Simulation summary

CCr3Mo3 (Fd-3m) by r²SCAN => magnetic moment per atom 0.13 Bohr magnetons per atom
C10H10N6O (C2/c) by r²SCAN+rVV10 => electron effective mass at 5° from c* 2.2 m0, conduction-band effective mass at 5° from the a axis 9.7 m0, effective electron mass in the b direction 22 m0